Simulation summary

Q: What does PBEsol ΔSCF on r2SCAN geometries give for the phosphorus–boron complex (P_{Si}–B_{Si}) in hafnon (HfSiO4) (charge 0, atom: B with 4 O at 1.50 to 1.51 Å, part of the defect) (remark: such values missed their lab check, which had only other elements)?
A: The B 1s core-level shift with respect to B_Si in the -1 charge state is 0.28 eV.

Task: estimate the r²SCAN result for a Ga atom (with a share of the trapped electrons; neighbours O at 1.86, 1.91 and 1.91 Å; nearest metal Zn at 2.57 Å; 1.55 Å from the defect) at an O vacancy (charge 0; the missing O was bonded to 1 Ga and 2 Zn; nearest metals Ga at 1.5 Å, Zn at 1.6 Å, Zn at 1.7 Å, Zn at 3.5 Å and Zn at 3.6 Å) in a-GaZnO (Ga:Zn = 1:1) (remark: not checked against measurements; a learned potential made the glass; with the core hole its sign may differ).
Answer: Ga 1s binding energy shift in the initial-state approximation, relative to the Ga mean in the pristine film 0.35 eV and initial-state chemical shift of the Ga 1s XPS binding energy from the same atom's defect-free value 0.45 eV

Task: estimate the GGA-PBEsol result for an ordered alloy with Os substituting for 1 of 16 Mo atoms in Mo in #229 (Mo15Os cell in Pm-3m, no net charge).
Answer: average lattice constant a (per host unit cell) 3.125 Å

Task: estimate the ωB97X-D3(BJ) result for the post-reaction complex of the ligand exchange AlHCl2 + SiH4 → AlH2Cl + SiH3Cl in the gas phase (multiplicity = 1).
Answer: length of the Al–Cl bond that is cleaved in the reaction 2.49 Å, MBO of the Al–Cl bond that breaks in the reaction 0.37, length of the Si–H bond that is cleaved in the reaction 3.73 Å, MBO of the Si–H bond that breaks in the reaction 0.00, d(Al–H) for the bond formed by the reaction 1.58 Å and Mayer bond order for the aluminum–hydrogen bond established in the course of the reaction 0.96

Q: What does RPBE on r2SCAN+rVV10 geometries give for a shorted capacitor of polar (Pca21) Hf0.5Zr0.5O2 (001) on Ti-ended TiN(111) and under Al(111) (8 cation planes thick, ordered alloy, rock-salt TiN and fcc Al strained to fit the film, abrupt single-domain model, polarization counted from cubic fluorite, polarized toward the top interface) (remark: the same calculation in HSE06 missed its lab check; the top electrode is strained by up to 6.9%; an electrode reconstructed)?
A: The n-type SBH (polarization away from the interface) is 0.92 eV, the electron Schottky barrier height with polarization pointing toward the interface is 1.58 eV, the Schottky barrier for holes ΦBp (P away from the contact) is 3.25 eV and the hole barrier Φh at the interface with positive bound polarization charge is 2.59 eV.

Q: What does harmonic transition-state theory on optB88-vdW//rev-vdW-DF2 give for the formation of Al(CH3)2* and H* from AlH(CH3)2* on the Al/Ir-terminated IrAl(110) slab with PF3 preadsorbed at a surface density of 2.9 nm⁻² (supercell area of 1.02 nm²) (remark: the same calculation in rev-vdW-DF2 missed its lab check on clean surfaces' barriers; a bond is so stretched that an adsorbate may be little more than its pieces; no saddle, as the path falls straight to the products)?
A: The log10 of the forward rate constant in s⁻¹ at 200 °C is 10.9, the log10 of the forward rate constant in s⁻¹ at 300 °C is 11.2, the log10 of the forward rate constant in s⁻¹ at 400 °C is 11.4 and the log10 of the reverse rate constant in s⁻¹ at 300 °C, per site at unit coverages is 10.1.

Task: estimate the r2SCAN+rVV10 result for the polar Pca2₁ phase of ZrO2 with 3.12 cat.% Be and compensating vacancies on 1.56% of O sites ((111) film, εxx = εyy = -2%, single SQS cell (Zr31BeO63), lowest unconstrained switching pathway found, 32 f.u. switched) (remark: not checked against measurements; the path passes a structure below both polar states).
Answer: barrier height for polarization switching 19.3 meV per formula unit

Q: What does r2SCAN+rVV10//rev-vdW-DF2 give for Ni(CH2CHCH2)2* + H* → Ni(CH2CHCH2)* + CH3CHCH2* on Al-terminated NiAl(100) (remark: the same calculation in rev-vdW-DF2 missed its lab check; only an estimate, as no saddle converged)?
A: The E_act vs. separately adsorbed reactants is 1.16 eV.

Task: estimate the optB88-vdW on rev-vdW-DF2 geometries result for an ordered monolayer of the thiol C6H5F9S (R-SH → RS* + ½ H2, R = 1H,1H,2H,2H-perfluorohexyl) on adsorbate-free Al(111) surface (Γ = 2.42 molecules nm⁻², 1/cell) (remark: not checked against measurements; a thicker slab binds a little more weakly).
Answer: grafting energy per molecule from the vapour onto the ungrafted surface (favourable when negative) -1.78 eV

Task: estimate the ωB97M-V/SMD//B3LYP-D4 result for HF2⁻ attack with Si–N bond breaking at the SiF2-NH site of a SiF2NH(SiH2NH) ring cluster representing silicon nitride in aqueous medium (3 additional explicit water molecules, 1 M etchant, associative mechanism) (remark: this method missed its lab check; the change with temperature is unreliable; rough, as its top isn't a saddle; ωB97M-V's Si-N barriers are far below those from measured etch rates).
Answer: maximum Gibbs energy rise from the reactants or any minimum to a later transition state at 80 °C 35.2 kJ mol⁻¹ and log₁₀(k_TST/s⁻¹) per bond (80 °C, [etchant] = 1 M) 7.7

Q: What does r2SCAN on HSE06 geometries give for the tantalum–strontium complex (Ta_{Zr}–Sr_{Zr}) in m-ZrO2 (charge -2, spin 1/2, about C1 symmetry, nucleus: Zr with 7 O at 1.99 to 2.32 Å, 3.92 Å from the atom with the most spin) (remark: hardly checked against measurements for such a metal; the isotropic part is numerically unsure by about 3 MHz; the isotropic part lacks core polarization; in a test radical the isotropic part was over 25% off the all-electron value)?
A: The isotropic component of the ⁹¹Zr hyperfine tensor is 7.67 MHz.

Task: estimate the RPBE//rev-vdW-DF2 result for the surface reaction SiH3N(CH3)2(a) → N(CH3)2(a) + SiH3(a) on Si-terminated Mo3Si(110) with O preadsorbed at 16.3 atoms nm⁻² (supercell area of 1.35 nm²) (remark: the surface itself rearranges; the layer rearranges into a lower form than its reference; it may split as it lands; the barrier may be too high, as the path starts above the reactants' lowest state; counts from the reactant's rearranged layer; the top may be too high, as its layer is in a higher form than the reactant's; the search may have missed a lower arrangement of the layer; may include a further rebuilding of the surface).
Answer: Ea from the adsorbed reactant 2.85 eV